When tetragonal intermetallic CoCu2 [I4/mmm, tetragonal] is calculated with DFT-PBEsol, the lowest ω_opt(Γ) (< 0 if imaginary) is 154.6 cm-1.

When orthorhombic Ti2CrN3 (titanium chromium nitride) [Immm, orthorhombic] is calculated with DFT-PBEsol, the lowest ω_opt(Γ) (< 0 if imaginary) is 141.3 cm-1.

We ran MACE-MPA-0 (machine-learned potential) on monoclinic La2YLuO6 (lanthanum yttrium lutetium oxide) [Cm, monoclinic] and found that its lowest ω_opt(Γ) (< 0 if imaginary) is 64.75 cm-1.

When rhombohedral CdInAlO4 (cadmium indium aluminum oxide) [R3m, rhombohedral] is calculated with DFT-PBE, the lowest ω_opt(Γ) (< 0 if imaginary) is 68.62 cm-1.

When TiSiO4 [Cmmm] is calculated with rigid-ion Morse (force field), the lowest ω_opt(Γ) (< 0 if imaginary) is 38.72 cm-1.

We ran DFT-PBEsol on rhombohedral In5As2Sb3 [R3m, rhombohedral] and found that its lowest ω_opt(Γ) (< 0 if imaginary) is 24.16 cm-1.

We ran EAM (force field) on orthorhombic intermetallic Ni2CuAl [Pmm2, orthorhombic] (remark: doubtful: it relaxed to a cell whose proportions differ from the given one's by over 8%) and found that its lowest ω_opt(Γ) (< 0 if imaginary) is 108.4 cm-1.

When ZrAsBr [P3m1] is calculated with PBE+D3(BJ), the lowest ω_opt(Γ) (< 0 if imaginary) is 95.27 cm-1, the average high-frequency dielectric constant is 11.93 and the long-wavelength index of refraction (isotropic average) is 3.454.

We ran PET-OMat-S+D3(BJ) (machine-learned potential) on monoclinic Sn3S5Se [Cm, monoclinic] and found that its lowest ω_opt(Γ) (< 0 if imaginary) is 50.16 cm-1.

When monoclinic In4TeSe2S [Pm, monoclinic] is calculated with PET-OMat-S+D3(BJ) (machine-learned potential), the lowest ω_opt(Γ) (< 0 if imaginary) is 34.14 cm-1.

We ran PET-MAD-S 1.6 (machine-learned potential) on orthorhombic Th2SiGe [Pmc21, orthorhombic] and found that its lowest ω_opt(Γ) (< 0 if imaginary) is 73.17 cm-1.

When HfZrN2 [P4/mmm] is calculated with MACE-MPA-0 (machine-learned potential), the lowest ω_opt(Γ) (< 0 if imaginary) is 113.8 cm-1.